Relaxed structures from a DFT study of the reaction Si3H8(g) → SiH(SiH3)2* + H* (dissociative adsorption; SiH(SiH3)2 goes to the Sn atom and H to the Ge atom) at neighbouring atoms of two dimers in one row (bare Ge and bare Sn) on clean Ge(001)-2×1

They can include metastable forms and reference structures, such as a clean host or a free molecule. Learned potentials proposed many of the starting structures, and made any amorphous part.

A slab (Ge111H40Si3Sn), relaxed in r2SCAN+rVV10 with the first 64 atoms held:
155
Lattice="16.001 0 0 0 16.001 0 0 0 27.5" pbc="T T F"
H 2 0.829 6
H 6 0.829 6
H 10.001 0.829 6
H 14.001 0.829 6
H 2 3.171 6
H 6 3.171 6
H 10.001 3.171 6
H 14.001 3.171 6
H 2 4.829 6
H 6 4.829 6
H 10.001 4.829 6
H 14.001 4.829 6
H 2 7.171 6
H 6 7.171 6
H 10.001 7.171 6
H 14.001 7.171 6
H 2 8.83 6
H 6 8.83 6
H 10.001 8.83 6
H 14.001 8.83 6
H 2 11.172 6
H 6 11.172 6
H 10.001 11.172 6
H 14.001 11.172 6
H 2 12.83 6
H 6 12.83 6
H 10.001 12.83 6
H 14.001 12.83 6
H 2 15.172 6
H 6 15.172 6
H 10.001 15.172 6
H 14.001 15.172 6
Ge 2 2 7
Ge 6 2 7
Ge 10.001 2 7
Ge 14.001 2 7
Ge 2 6 7
Ge 6 6 7
Ge 10.001 6 7
Ge 14.001 6 7
Ge 2 10.001 7
Ge 6 10.001 7
Ge 10.001 10.001 7
Ge 14.001 10.001 7
Ge 2 14.001 7
Ge 6 14.001 7
Ge 10.001 14.001 7
Ge 14.001 14.001 7
Ge 0 2 8.414
Ge 4 2 8.414
Ge 8.001 2 8.414
Ge 12.001 2 8.414
Ge 0 6 8.414
Ge 4 6 8.414
Ge 8.001 6 8.414
Ge 12.001 6 8.414
Ge 0 10.001 8.414
Ge 4 10.001 8.414
Ge 8.001 10.001 8.414
Ge 12.001 10.001 8.414
Ge 0 14.001 8.414
Ge 4 14.001 8.414
Ge 8.001 14.001 8.414
Ge 12.001 14.001 8.414
Ge 4.064 0.003 9.821
Ge 7.995 -0.001 9.829
Ge 12.06 -0.001 9.827
Ge 15.992 0.002 9.826
Ge 4.012 4.001 9.824
Ge 7.941 4 9.824
Ge 12.015 3.996 9.82
Ge 15.932 4 9.824
Ge 4.059 7.999 9.819
Ge 7.99 8.002 9.826
Ge 12.054 8.002 9.825
Ge 15.975 8 9.817
Ge 4.02 12 9.827
Ge 7.946 12 9.828
Ge 12.017 12.002 9.821
Ge 15.937 12.001 9.823
Ge 2.037 0.001 11.149
Ge 1.963 4 11.141
Ge 9.977 3.993 11.142
Ge 2.018 8.002 11.126
Ge 1.969 12.001 11.142
Ge 9.983 11.995 11.149
Ge 10.03 8.011 11.16
Ge 10.035 15.985 11.166
Ge 6.028 0.008 11.321
Ge 14.033 0.004 11.324
Ge 5.97 4.003 11.324
Ge 13.964 4.002 11.332
Ge 6.024 7.998 11.319
Ge 14.024 7.997 11.325
Ge 5.978 12.002 11.333
Ge 13.97 11.999 11.329
Ge 1.999 2.005 12.54
Ge 9.999 1.996 12.544
Ge 1.979 6.012 12.516
Ge 9.996 5.991 12.518
Ge 1.985 9.992 12.521
Ge 2.002 13.997 12.538
Ge 9.994 10.019 12.552
Ge 10.001 13.975 12.556
Ge 6.001 2.007 12.786
Ge 13.996 2 12.79
Ge 6.005 5.999 12.783
Ge 13.973 6.002 12.794
Ge 6.005 9.992 12.779
Ge 13.983 9.992 12.784
Ge 6 14.016 12.781
Ge 14.003 14.007 12.781
Ge 3.919 1.873 14.131
Ge 11.914 1.875 14.137
Ge 0.081 2.126 14.13
Ge 8.075 2.167 14.14
Ge 0.069 5.859 14.12
Ge 8.113 5.868 14.082
Ge 3.894 6.115 14.085
Ge 11.887 6.148 14.138
Ge 3.902 9.884 14.091
Ge 11.911 9.855 14.143
Ge 0.072 10.136 14.117
Ge 8.092 10.088 14.103
Ge 0.084 13.874 14.124
Ge 8.07 13.933 14.129
Ge 3.921 14.135 14.13
Ge 11.931 14.128 14.132
Ge 0.987 0 14.916
Ge 8.988 0.049 14.893
Ge 3.005 3.996 14.916
Ge 11.007 4.007 14.906
Ge 0.933 7.996 14.921
Ge 3.015 12.007 14.916
Ge 11.105 11.998 14.964
Ge 8.907 7.977 15.062
H 6.049 8.013 15.296
Ge 3.378 0.002 15.741
Ge 11.372 0.001 15.738
Ge 0.612 3.999 15.745
Ge 8.624 4.034 15.725
Ge 3.346 7.999 15.666
Ge 0.616 12 15.737
Ge 11.388 7.998 15.81
Sn 8.563 12.001 15.973
H 5.473 4.861 16.726
Si 6.341 7.935 16.745
H 7.938 7.968 16.692
H 5.178 10.886 17.066
Si 5.785 5.89 17.754
Si 5.692 9.827 17.975
H 6.903 5.421 18.608
H 4.586 6.12 18.599
H 6.837 10.36 18.755
H 4.622 9.402 18.911

A slab (Ge111H40Si3Sn), relaxed in r2SCAN+rVV10 with the first 64 atoms held:
155
Lattice="16.001 0 0 0 16.001 0 0 0 27.5" pbc="T T F"
H 2 0.829 6
H 6 0.829 6
H 10.001 0.829 6
H 14.001 0.829 6
H 2 3.171 6
H 6 3.171 6
H 10.001 3.171 6
H 14.001 3.171 6
H 2 4.829 6
H 6 4.829 6
H 10.001 4.829 6
H 14.001 4.829 6
H 2 7.171 6
H 6 7.171 6
H 10.001 7.171 6
H 14.001 7.171 6
H 2 8.83 6
H 6 8.83 6
H 10.001 8.83 6
H 14.001 8.83 6
H 2 11.172 6
H 6 11.172 6
H 10.001 11.172 6
H 14.001 11.172 6
H 2 12.83 6
H 6 12.83 6
H 10.001 12.83 6
H 14.001 12.83 6
H 2 15.172 6
H 6 15.172 6
H 10.001 15.172 6
H 14.001 15.172 6
Ge 2 2 7
Ge 6 2 7
Ge 10.001 2 7
Ge 14.001 2 7
Ge 2 6 7
Ge 6 6 7
Ge 10.001 6 7
Ge 14.001 6 7
Ge 2 10.001 7
Ge 6 10.001 7
Ge 10.001 10.001 7
Ge 14.001 10.001 7
Ge 2 14.001 7
Ge 6 14.001 7
Ge 10.001 14.001 7
Ge 14.001 14.001 7
Ge 0 2 8.414
Ge 4 2 8.414
Ge 8.001 2 8.414
Ge 12.001 2 8.414
Ge 0 6 8.414
Ge 4 6 8.414
Ge 8.001 6 8.414
Ge 12.001 6 8.414
Ge 0 10.001 8.414
Ge 4 10.001 8.414
Ge 8.001 10.001 8.414
Ge 12.001 10.001 8.414
Ge 0 14.001 8.414
Ge 4 14.001 8.414
Ge 8.001 14.001 8.414
Ge 12.001 14.001 8.414
Ge 4.063 0.003 9.822
Ge 7.994 -0.001 9.83
Ge 12.059 -0.001 9.828
Ge 15.992 0.002 9.823
Ge 4.011 4 9.822
Ge 7.938 4 9.823
Ge 12.015 3.997 9.823
Ge 15.934 4 9.823
Ge 4.059 7.999 9.819
Ge 7.992 8.002 9.827
Ge 12.055 8.002 9.827
Ge 15.982 8 9.817
Ge 4.018 12.001 9.826
Ge 7.943 12.001 9.827
Ge 12.017 12 9.824
Ge 15.938 12.001 9.823
Ge 2.035 0.002 11.147
Ge 1.964 3.998 11.141
Ge 9.972 3.993 11.143
Ge 2.023 8.002 11.131
Ge 1.969 12.003 11.142
Ge 9.978 11.993 11.15
Ge 10.03 8.01 11.164
Ge 10.034 15.983 11.168
Ge 6.029 0.006 11.323
Ge 14.035 0.005 11.323
Ge 5.968 4.001 11.323
Ge 13.969 4.003 11.333
Ge 6.026 7.997 11.319
Ge 14.03 7.997 11.321
Ge 5.976 12.004 11.333
Ge 13.973 11.999 11.33
Ge 2.001 2.003 12.539
Ge 9.998 1.996 12.545
Ge 1.988 6.005 12.515
Ge 9.993 5.991 12.528
Ge 1.993 9.997 12.523
Ge 2.004 14 12.534
Ge 9.988 10.017 12.561
Ge 9.999 13.972 12.559
Ge 6 2.006 12.788
Ge 14.002 2.001 12.789
Ge 5.999 5.999 12.781
Ge 13.99 6.006 12.793
Ge 5.998 9.992 12.778
Ge 13.997 9.991 12.782
Ge 5.999 14.015 12.784
Ge 14.01 14.008 12.779
Ge 3.918 1.875 14.133
Ge 11.917 1.879 14.133
Ge 0.086 2.129 14.131
Ge 8.075 2.168 14.143
Ge 0.085 5.872 14.121
Ge 8.092 5.86 14.1
Ge 3.9 6.124 14.094
Ge 11.901 6.145 14.131
Ge 3.908 9.875 14.104
Ge 11.922 9.862 14.134
Ge 0.085 10.128 14.12
Ge 8.07 10.096 14.122
Ge 0.091 13.874 14.124
Ge 8.072 13.932 14.134
Ge 3.918 14.131 14.129
Ge 11.937 14.132 14.127
Ge 0.989 0.001 14.917
Ge 8.99 0.051 14.893
Ge 3.013 4.003 14.913
Ge 11.018 4.01 14.908
Ge 0.985 7.999 14.916
Ge 3.017 12 14.913
Ge 8.921 7.977 14.991
Ge 11.127 12.001 14.966
Ge 3.381 0.001 15.741
Ge 11.374 0.005 15.734
Ge 0.624 4.005 15.739
Ge 8.633 4.031 15.737
Ge 3.391 7.995 15.701
Ge 0.622 11.999 15.734
Ge 11.371 8.002 15.773
Sn 8.584 12.004 15.984
H 5.664 5.455 16.473
H 7.975 7.981 16.714
H 5.534 10.406 16.738
Si 5.871 5.887 17.879
Si 7.089 7.893 17.968
Si 5.804 9.856 18.092
H 4.549 6.11 18.518
H 6.606 4.83 18.617
H 4.519 9.533 18.761
H 6.536 10.868 18.893
H 8.075 7.853 19.081

A slab (Ge111H40Si3Sn), relaxed in r2SCAN+rVV10 with the first 64 atoms held:
155
Lattice="16.001 0 0 0 16.001 0 0 0 27.5" pbc="T T F"
H 2 0.829 6
H 6 0.829 6
H 10.001 0.829 6
H 14.001 0.829 6
H 2 3.171 6
H 6 3.171 6
H 10.001 3.171 6
H 14.001 3.171 6
H 2 4.829 6
H 6 4.829 6
H 10.001 4.829 6
H 14.001 4.829 6
H 2 7.171 6
H 6 7.171 6
H 10.001 7.171 6
H 14.001 7.171 6
H 2 8.83 6
H 6 8.83 6
H 10.001 8.83 6
H 14.001 8.83 6
H 2 11.172 6
H 6 11.172 6
H 10.001 11.172 6
H 14.001 11.172 6
H 2 12.83 6
H 6 12.83 6
H 10.001 12.83 6
H 14.001 12.83 6
H 2 15.172 6
H 6 15.172 6
H 10.001 15.172 6
H 14.001 15.172 6
Ge 2 2 7
Ge 6 2 7
Ge 10.001 2 7
Ge 14.001 2 7
Ge 2 6 7
Ge 6 6 7
Ge 10.001 6 7
Ge 14.001 6 7
Ge 2 10.001 7
Ge 6 10.001 7
Ge 10.001 10.001 7
Ge 14.001 10.001 7
Ge 2 14.001 7
Ge 6 14.001 7
Ge 10.001 14.001 7
Ge 14.001 14.001 7
Ge 0 2 8.414
Ge 4 2 8.414
Ge 8.001 2 8.414
Ge 12.001 2 8.414
Ge 0 6 8.414
Ge 4 6 8.414
Ge 8.001 6 8.414
Ge 12.001 6 8.414
Ge 0 10.001 8.414
Ge 4 10.001 8.414
Ge 8.001 10.001 8.414
Ge 12.001 10.001 8.414
Ge 0 14.001 8.414
Ge 4 14.001 8.414
Ge 8.001 14.001 8.414
Ge 12.001 14.001 8.414
Ge 4.062 0.002 9.821
Ge 7.992 -0.002 9.83
Ge 12.057 -0.001 9.828
Ge 15.988 0.002 9.823
Ge 4.012 4 9.824
Ge 7.936 4 9.823
Ge 12.017 3.996 9.818
Ge 15.936 4.001 9.823
Ge 4.061 7.999 9.819
Ge 7.991 8.002 9.828
Ge 12.057 8.002 9.825
Ge 15.987 7.999 9.822
Ge 4.018 12.001 9.827
Ge 7.94 12 9.828
Ge 12.014 12.002 9.821
Ge 15.938 12.001 9.821
Ge 2.033 0 11.144
Ge 1.966 4.001 11.144
Ge 9.975 3.989 11.133
Ge 2.031 8 11.141
Ge 1.968 12 11.141
Ge 9.976 11.995 11.147
Ge 10.033 8.012 11.161
Ge 10.032 15.982 11.169
Ge 6.027 0.006 11.324
Ge 14.03 0.006 11.324
Ge 5.967 4.005 11.328
Ge 13.968 4.001 11.327
Ge 6.025 7.998 11.319
Ge 14.029 7.997 11.32
Ge 5.973 12.003 11.336
Ge 13.97 12.002 11.323
Ge 1.996 2 12.535
Ge 9.995 1.997 12.542
Ge 1.996 6.002 12.533
Ge 10.001 5.984 12.511
Ge 1.994 9.999 12.531
Ge 1.999 13.999 12.531
Ge 9.987 10.021 12.557
Ge 9.997 13.971 12.561
Ge 5.995 2.006 12.788
Ge 13.995 2.004 12.789
Ge 6 6.004 12.789
Ge 13.987 6 12.786
Ge 5.992 9.989 12.782
Ge 13.992 9.996 12.772
Ge 5.995 14.015 12.787
Ge 14.004 14.008 12.776
Ge 3.911 1.873 14.128
Ge 11.91 1.884 14.135
Ge 0.08 2.131 14.128
Ge 8.071 2.167 14.139
Ge 0.075 5.868 14.119
Ge 8.112 5.861 14.078
Ge 3.911 6.131 14.128
Ge 11.899 6.141 14.123
Ge 3.906 9.873 14.122
Ge 11.922 9.867 14.127
Ge 0.071 10.135 14.114
Ge 8.071 10.099 14.116
Ge 0.083 13.875 14.119
Ge 8.068 13.929 14.137
Ge 3.91 14.133 14.129
Ge 11.934 14.13 14.13
Ge 0.98 0.002 14.913
Ge 8.989 0.049 14.893
Ge 3.009 4.002 14.914
Ge 11.005 4.014 14.918
Ge 0.957 8.004 14.903
Ge 3.009 12.002 14.917
Ge 8.938 7.981 14.983
Ge 11.118 12 14.972
Ge 3.371 0.002 15.74
Ge 11.373 0.006 15.732
Ge 0.617 4.004 15.738
Ge 8.61 4.036 15.732
Ge 3.345 8.005 15.723
Ge 0.609 12.001 15.733
Ge 11.388 8.003 15.762
Sn 8.571 11.999 15.988
H 6.24 6.799 16.463
H 8.255 8.1 16.768
H 5.479 10.346 17.072
Si 6.995 7.563 17.486
Si 5.875 9.486 18.217
H 9.252 5.772 18.813
H 4.677 9.074 18.989
H 6.798 10.235 19.106
Si 7.873 6.181 19.17
H 7.005 4.989 19.327
H 7.901 6.943 20.444

A slab (Ge111H42Si3Sn), relaxed in r2SCAN+rVV10 with the first 64 atoms held:
157
Lattice="16.001 0 0 0 16.001 0 0 0 27.5" pbc="T T F"
H 2 0.829 6
H 6 0.829 6
H 10.001 0.829 6
H 14.001 0.829 6
H 2 3.171 6
H 6 3.171 6
H 10.001 3.171 6
H 14.001 3.171 6
H 2 4.829 6
H 6 4.829 6
H 10.001 4.829 6
H 14.001 4.829 6
H 2 7.171 6
H 6 7.171 6
H 10.001 7.171 6
H 14.001 7.171 6
H 2 8.83 6
H 6 8.83 6
H 10.001 8.83 6
H 14.001 8.83 6
H 2 11.172 6
H 6 11.172 6
H 10.001 11.172 6
H 14.001 11.172 6
H 2 12.83 6
H 6 12.83 6
H 10.001 12.83 6
H 14.001 12.83 6
H 2 15.172 6
H 6 15.172 6
H 10.001 15.172 6
H 14.001 15.172 6
Ge 2 2 7
Ge 6 2 7
Ge 10.001 2 7
Ge 14.001 2 7
Ge 2 6 7
Ge 6 6 7
Ge 10.001 6 7
Ge 14.001 6 7
Ge 2 10.001 7
Ge 6 10.001 7
Ge 10.001 10.001 7
Ge 14.001 10.001 7
Ge 2 14.001 7
Ge 6 14.001 7
Ge 10.001 14.001 7
Ge 14.001 14.001 7
Ge 0 2 8.414
Ge 4 2 8.414
Ge 8.001 2 8.414
Ge 12.001 2 8.414
Ge 0 6 8.414
Ge 4 6 8.414
Ge 8.001 6 8.414
Ge 12.001 6 8.414
Ge 0 10.001 8.414
Ge 4 10.001 8.414
Ge 8.001 10.001 8.414
Ge 12.001 10.001 8.414
Ge 0 14.001 8.414
Ge 4 14.001 8.414
Ge 8.001 14.001 8.414
Ge 12.001 14.001 8.414
Ge 4.055 0.004 9.817
Ge 7.992 0.003 9.825
Ge 12.056 0.002 9.826
Ge 15.98 0.002 9.823
Ge 4.018 4 9.826
Ge 7.941 3.998 9.825
Ge 12.014 3.995 9.82
Ge 15.942 3.999 9.821
Ge 4.059 7.999 9.822
Ge 7.985 8 9.822
Ge 12.045 8.002 9.825
Ge 15.988 8.001 9.826
Ge 4.02 12 9.829
Ge 7.955 12 9.825
Ge 12.019 12 9.821
Ge 15.941 12.001 9.823
Ge 2.025 0.006 11.137
Ge 1.97 4.003 11.143
Ge 9.975 3.992 11.145
Ge 2.032 8.004 11.149
Ge 1.971 12.002 11.145
Ge 9.986 11.99 11.149
Ge 10.017 8.011 11.157
Ge 10.029 15.986 11.16
Ge 6.023 0.015 11.311
Ge 5.974 4.009 11.333
Ge 13.972 3.992 11.319
Ge 6.025 7.99 11.323
Ge 14.02 8.002 11.318
Ge 5.987 11.996 11.328
Ge 13.974 12.006 11.329
Ge 14.024 15.997 11.331
Ge 1.998 2.002 12.532
Ge 2.001 6.001 12.535
Ge 9.966 5.99 12.506
Ge 2.001 10.005 12.543
Ge 9.994 10.008 12.537
Ge 1.995 14.009 12.523
Ge 10.044 13.983 12.527
Ge 9.995 1.994 12.552
Ge 5.994 2.005 12.788
Ge 14 1.999 12.79
Ge 6.017 6 12.805
Ge 14.015 5.995 12.767
Ge 5.992 9.989 12.782
Ge 14.005 9.995 12.779
Ge 5.979 14.018 12.759
Ge 13.988 14.006 12.799
Ge 8.087 14.045 14.041
Ge 3.91 1.877 14.127
Ge 11.92 1.853 14.148
Ge 0.085 2.128 14.126
Ge 0.086 5.869 14.129
Ge 8.126 5.89 14.112
Ge 11.904 6.013 14.058
Ge 3.918 6.132 14.127
Ge 3.919 9.869 14.139
Ge 8.092 9.952 14.08
Ge 11.898 9.998 14.073
Ge 0.082 10.133 14.132
Ge 0.084 13.871 14.12
Ge 3.903 14.14 14.109
Ge 11.895 14.096 14.126
Ge 8.066 2.177 14.151
Ge 9.031 0.095 14.922
Ge 10.957 3.946 14.944
Ge 3.012 4.006 14.914
Ge 0.981 8.001 14.914
Ge 3.028 12.006 14.917
Ge 0.981 15.998 14.911
Ge 8.721 7.937 15.301
Ge 11.215 7.997 15.324
Ge 11.437 12.027 15.363
Sn 8.772 12.011 15.57
Ge 3.376 -0.001 15.732
Ge 0.62 3.997 15.742
Ge 8.573 4.039 15.749
Ge 3.37 7.996 15.745
Ge 0.629 12.008 15.742
Ge 11.412 15.974 15.745
H 8.231 7.964 16.759
H 11.768 7.966 16.759
H 12.081 11.991 16.76
H 4.986 13.36 16.96
H 6.655 15.1 17.064
H 5.815 9.797 17.186
Si 6.113 13.905 17.768
Si 7.694 12.192 17.913
Si 6.527 10.232 18.418
H 7.433 9.149 18.871
H 8.742 12.502 18.927
H 5.596 14.313 19.098
H 5.518 10.489 19.479

A slab (Ge111H40Si3Sn), relaxed in r2SCAN+rVV10 with the first 64 atoms held:
155
Lattice="16.001 0 0 0 16.001 0 0 0 27.5" pbc="T T F"
H 2 0.829 6
H 6 0.829 6
H 10.001 0.829 6
H 14.001 0.829 6
H 2 3.171 6
H 6 3.171 6
H 10.001 3.171 6
H 14.001 3.171 6
H 2 4.829 6
H 6 4.829 6
H 10.001 4.829 6
H 14.001 4.829 6
H 2 7.171 6
H 6 7.171 6
H 10.001 7.171 6
H 14.001 7.171 6
H 2 8.83 6
H 6 8.83 6
H 10.001 8.83 6
H 14.001 8.83 6
H 2 11.172 6
H 6 11.172 6
H 10.001 11.172 6
H 14.001 11.172 6
H 2 12.83 6
H 6 12.83 6
H 10.001 12.83 6
H 14.001 12.83 6
H 2 15.172 6
H 6 15.172 6
H 10.001 15.172 6
H 14.001 15.172 6
Ge 2 2 7
Ge 6 2 7
Ge 10.001 2 7
Ge 14.001 2 7
Ge 2 6 7
Ge 6 6 7
Ge 10.001 6 7
Ge 14.001 6 7
Ge 2 10.001 7
Ge 6 10.001 7
Ge 10.001 10.001 7
Ge 14.001 10.001 7
Ge 2 14.001 7
Ge 6 14.001 7
Ge 10.001 14.001 7
Ge 14.001 14.001 7
Ge 0 2 8.414
Ge 4 2 8.414
Ge 8.001 2 8.414
Ge 12.001 2 8.414
Ge 0 6 8.414
Ge 4 6 8.414
Ge 8.001 6 8.414
Ge 12.001 6 8.414
Ge 0 10.001 8.414
Ge 4 10.001 8.414
Ge 8.001 10.001 8.414
Ge 12.001 10.001 8.414
Ge 0 14.001 8.414
Ge 4 14.001 8.414
Ge 8.001 14.001 8.414
Ge 12.001 14.001 8.414
Ge 4.048 0.006 9.811
Ge 7.987 -0.001 9.821
Ge 12.064 0.003 9.818
Ge 15.988 0.003 9.818
Ge 4.016 4.001 9.83
Ge 7.943 3.999 9.832
Ge 12.009 3.996 9.825
Ge 15.934 4.001 9.824
Ge 4.06 7.997 9.82
Ge 7.995 8.007 9.836
Ge 12.051 8.004 9.832
Ge 15.987 7.998 9.823
Ge 4.018 11.998 9.825
Ge 7.951 12 9.826
Ge 12.023 11.996 9.819
Ge 15.943 11.999 9.821
Ge 2.025 0.002 11.144
Ge 10.037 0.009 11.14
Ge 1.965 4.001 11.145
Ge 2.03 7.996 11.143
Ge 1.972 11.997 11.143
Ge 9.991 11.975 11.147
Ge 9.975 4.004 11.159
Ge 10.035 8.002 11.186
Ge 6.01 0.03 11.297
Ge 14.034 0.012 11.317
Ge 5.973 4.014 11.34
Ge 13.964 4.006 11.326
Ge 6.021 7.981 11.322
Ge 14.029 7.987 11.322
Ge 5.981 11.993 11.327
Ge 13.975 11.991 11.323
Ge 1.99 2 12.536
Ge 9.986 1.993 12.549
Ge 1.995 5.999 12.54
Ge 1.993 9.997 12.53
Ge 1.998 14 12.527
Ge 10.027 13.985 12.489
Ge 9.968 5.989 12.554
Ge 9.964 10.024 12.587
Ge 5.949 14.034 12.729
Ge 5.988 2.006 12.793
Ge 13.982 2.007 12.784
Ge 6.023 6.002 12.821
Ge 13.972 5.997 12.798
Ge 5.975 9.979 12.775
Ge 14.004 9.985 12.779
Ge 14.022 14.006 12.758
Ge 8.067 14.073 13.961
Ge 3.901 1.881 14.13
Ge 11.903 1.879 14.136
Ge 0.066 2.139 14.122
Ge 8.072 2.18 14.134
Ge 0.069 5.871 14.124
Ge 8.121 5.918 14.145
Ge 3.916 6.139 14.131
Ge 11.884 6.138 14.141
Ge 11.93 9.791 14.136
Ge 3.899 9.863 14.114
Ge 8.044 9.857 14.112
Ge 0.086 10.129 14.127
Ge 0.088 13.866 14.12
Ge 3.9 14.145 14.118
Ge 11.941 14.171 14.084
Ge 0.96 0.008 14.896
Ge 3.004 4.015 14.916
Ge 10.98 4.007 14.906
Ge 0.978 7.995 14.913
Ge 3.041 12.002 14.929
Ge 11.319 11.989 14.946
Ge 8.974 0.079 15.003
Ge 8.807 7.917 15.383
Sn 8.676 12.018 15.458
Ge 3.342 0.007 15.733
Ge 0.612 4.004 15.737
Ge 8.604 4.029 15.727
Ge 3.368 8.007 15.743
Ge 11.354 7.973 15.795
Ge 0.622 12.001 15.752
Ge 11.424 15.998 15.757
H 6.038 15.206 16.681
H 8.091 7.965 16.753
H 4.705 12.152 16.841
H 8.378 15.714 16.894
Si 7.209 14.979 17.565
H 5.73 10.154 17.735
Si 7.66 12.691 17.737
Si 5.586 11.618 17.93
H 8.523 12.409 18.916
H 7.019 15.686 18.857
H 4.924 11.892 19.23

A slab (Ge111H40Si3Sn), relaxed in r2SCAN+rVV10 with the first 64 atoms held:
155
Lattice="16.001 0 0 0 16.001 0 0 0 27.5" pbc="T T F"
H 2 0.829 6
H 6 0.829 6
H 10.001 0.829 6
H 14.001 0.829 6
H 2 3.171 6
H 6 3.171 6
H 10.001 3.171 6
H 14.001 3.171 6
H 2 4.829 6
H 6 4.829 6
H 10.001 4.829 6
H 14.001 4.829 6
H 2 7.171 6
H 6 7.171 6
H 10.001 7.171 6
H 14.001 7.171 6
H 2 8.83 6
H 6 8.83 6
H 10.001 8.83 6
H 14.001 8.83 6
H 2 11.172 6
H 6 11.172 6
H 10.001 11.172 6
H 14.001 11.172 6
H 2 12.83 6
H 6 12.83 6
H 10.001 12.83 6
H 14.001 12.83 6
H 2 15.172 6
H 6 15.172 6
H 10.001 15.172 6
H 14.001 15.172 6
Ge 2 2 7
Ge 6 2 7
Ge 10.001 2 7
Ge 14.001 2 7
Ge 2 6 7
Ge 6 6 7
Ge 10.001 6 7
Ge 14.001 6 7
Ge 2 10.001 7
Ge 6 10.001 7
Ge 10.001 10.001 7
Ge 14.001 10.001 7
Ge 2 14.001 7
Ge 6 14.001 7
Ge 10.001 14.001 7
Ge 14.001 14.001 7
Ge 0 2 8.414
Ge 4 2 8.414
Ge 8.001 2 8.414
Ge 12.001 2 8.414
Ge 0 6 8.414
Ge 4 6 8.414
Ge 8.001 6 8.414
Ge 12.001 6 8.414
Ge 0 10.001 8.414
Ge 4 10.001 8.414
Ge 8.001 10.001 8.414
Ge 12.001 10.001 8.414
Ge 0 14.001 8.414
Ge 4 14.001 8.414
Ge 8.001 14.001 8.414
Ge 12.001 14.001 8.414
Ge 4.054 0.004 9.816
Ge 7.99 0.002 9.824
Ge 12.055 0.001 9.826
Ge 15.981 0.003 9.822
Ge 4.016 4 9.825
Ge 7.939 3.999 9.824
Ge 12.014 3.995 9.82
Ge 15.942 3.999 9.819
Ge 4.059 7.998 9.821
Ge 7.985 8.002 9.826
Ge 12.045 8.002 9.828
Ge 15.988 8.001 9.824
Ge 4.02 12 9.828
Ge 7.956 11.998 9.831
Ge 12.02 11.999 9.824
Ge 15.942 12.001 9.822
Ge 2.025 0.008 11.137
Ge 1.969 4.003 11.143
Ge 9.975 3.99 11.142
Ge 2.032 8.005 11.148
Ge 1.971 12.003 11.144
Ge 10.019 8.006 11.166
Ge 9.992 11.983 11.163
Ge 10.029 15.985 11.158
Ge 6.021 0.016 11.31
Ge 14.026 0.001 11.327
Ge 5.971 4.008 11.331
Ge 13.974 3.992 11.317
Ge 6.022 7.99 11.325
Ge 14.023 8.001 11.316
Ge 5.984 11.998 11.329
Ge 13.977 12.01 11.328
Ge 1.998 2.003 12.532
Ge 9.996 1.992 12.546
Ge 2 6.002 12.534
Ge 9.956 5.988 12.514
Ge 2.001 10.006 12.542
Ge 1.994 14.01 12.522
Ge 10.034 13.979 12.534
Ge 9.966 9.998 12.564
Ge 5.993 2.006 12.787
Ge 14 2.001 12.788
Ge 6.011 5.997 12.803
Ge 14.017 5.995 12.765
Ge 5.98 9.991 12.782
Ge 14.013 9.996 12.775
Ge 5.975 14.022 12.758
Ge 13.992 14.011 12.794
Ge 8.075 14.047 14.048
Ge 3.91 1.877 14.127
Ge 11.918 1.867 14.138
Ge 0.083 2.131 14.126
Ge 8.066 2.181 14.144
Ge 0.086 5.868 14.128
Ge 8.112 5.883 14.113
Ge 11.913 6.031 14.063
Ge 3.915 6.133 14.127
Ge 3.912 9.871 14.14
Ge 8.059 9.953 14.105
Ge 11.92 10.008 14.084
Ge 0.085 10.135 14.13
Ge 0.084 13.874 14.118
Ge 3.901 14.142 14.109
Ge 11.906 14.115 14.123
Ge 0.98 0 14.91
Ge 9.03 0.098 14.914
Ge 3.011 4.006 14.915
Ge 10.964 3.963 14.932
Ge 0.978 8.002 14.912
Ge 3.024 12.009 14.919
Ge 8.704 7.93 15.3
Ge 11.223 8.007 15.347
Ge 11.464 12.04 15.376
Sn 8.778 12.015 15.573
Ge 3.375 0 15.732
Ge 0.619 3.998 15.743
Ge 8.58 4.036 15.749
Ge 3.368 7.997 15.745
Ge 0.624 12.01 15.742
Ge 11.412 15.992 15.736
H 8.207 7.944 16.756
H 4.978 13.361 16.953
H 6.645 15.103 17.054
H 5.795 9.814 17.159
Si 6.104 13.908 17.76
Si 7.682 12.195 17.909
Si 6.498 10.241 18.399
H 7.391 9.148 18.857
H 8.721 12.497 18.932
H 5.583 14.321 19.089
H 5.479 10.502 19.45
